We ran optB86b-vdW on orthorhombic Ru3Al2Si [Cmmm] (biaxially strained by +1.5% in the (100) plane) and found that its N(E) within ~0.2 eV of EF is 0.597 states/eV per atom. We ran hybrid DFT (HSE06) on hexagonal PtNi15 [P-6m2] and found that its total magnetic moment per atom is 0.8 Bohr magnetons per atom. We ran DFT-PBEsol on TaMoC2 [P-6m2] (+4.5% shear strain between [0001] and [11-20]) and found that its calculated bandgap energy is 0.0 eV. When RhIn2 [Fmmm] is calculated with PET-OMat-S (machine-learned potential), the bulk elastic modulus is 88 GPa. We ran DFT-PBEsol on In4NPBi2 [P3m1] and found that its ρ_calc is 7.382 g/cm³, its mean nearest-neighbour (NN) spacing is 2.583 Å, its unit cell dimension a is 3.689 Å, its length of lattice vector c is 17.60 Å and its avg. NN distance at the Bi site (4 neighbors) is 3.192 Å. We ran LAK on a two-dimensional (2D) nanosheet of Sn2SeTe (isotropic in-plane strain of -1%) (remark: doubtful: it relaxed to a cell whose proportions differ from the given one's by over 8%) and found that its average electron effective mass is 0.31 m0. When tetragonal MgMnRu4Ga2 [P4/mmm] (under 2.5 GPa) is calculated with r2SCAN+rVV10, the total magnetic moment per atom is 0.2 Bohr magnetons per atom. We ran DFT (r2SCAN) on trigonal Ba3NiNb2O9 [P-3m1] ([11-20] axis strained uniaxially by -1.5%) and found that its mean lateral strain ε_lat is 0.392 %. When rhombohedral HfTi4C5 [R-3m] ([11-20] axis strained uniaxially by +3%) is calculated with DFT-PBEsol, the N(E) within ~0.2 eV of EF is 0.157 states/eV per atom, the strain energy is 12.33 meV/atom and the applied uniaxial stress (σ > 0 for tension) is 12.47 GPa. We ran DFT-PBEsol on triclinic ZnIn3AsTe4 [P1] (ordering with P1 symmetry, 39% of pairs unlike) and found that its ΔEf is -0.3 eV/atom. We ran DFT (r2SCAN) on tetragonal Ag4Mg5In [P4/mmm] and found that its N(E) within ~0.2 eV of EF is 0.271 states/eV per atom. When monoclinic As2S3 [P21/m] (in the unit cell of Sb2S3) is calculated with HSE06+D3(BJ) (remark: doubtful), the strong optical absorption onset E_onset at 10 μm⁻¹ is 1.562 eV. When trigonal InScN2 [P-3m1] (ordering with P-3m1 symmetry, 25% of pairs unlike) is calculated with hybrid DFT (HSE06), the calculated bandgap energy is 1.7 eV. When beta-Ta2N ([1-100] axis strained uniaxially by +1.2%) is calculated with PET-MAD-S 1.6 (machine-learned potential), the atomic volume is 13 Å³ per atom. We ran DFT (r2SCAN) on hexagonal Na2Se [P63/mmc] and found that its calculated bandgap energy is 1.9 eV. When cubic TiFePb2O6 [Fm-3m] is calculated with TM, the total magnetic moment per atom is 0.2 Bohr magnetons per atom. We ran DFT-PBEsol on TiMnO3-II (under 2.5 GPa) and found that its total magnetic moment per atom is 0.0 Bohr magnetons per atom. When LaOs2Zn2C [P4/mmm] is calculated with mBEEF, the ΔEf is -0.1 eV/atom. When orthorhombic K4Li2AlGaP4 [I222] (under 6 GPa) is calculated with hybrid DFT (HSE06), the atomic volume is 20 Å³ per atom. We ran DFT (r2SCAN) on rhombohedral KNbO3 [R3m] (strained +0.75% in shear between [11-20] and [1-100]) and found that its strain energy is 0.171 meV/atom and its stress in shear is 0.549 GPa. When rhombohedral Li2CaPbCl6 [R3] ([0001] axis strained uniaxially by +1.5%) is calculated with DFT-PBEsol, the strain energy is 0.302 meV/atom and the applied uniaxial stress (σ > 0 for tension) is 0.363 GPa. When 2Ha-TaSe2 ([11-20] axis strained uniaxially by -1%) is calculated with HSE06+D3(BJ), the N(E) within ~0.2 eV of EF is 0.652 states/eV per atom. When a two-dimensional (2D) nanosheet of MgCl2 (isotropic in-plane strain of +1%) is calculated with PET-MAD-S 1.6 (machine-learned potential), the strain energy is 1.224 meV/atom and the average in-plane stress (tensile positive) is 0.501 N/m. We ran DFT-PBEsol on tetragonal HfTiAg [P4/nmm] and found that its atomic volume is 18 Å³ per atom.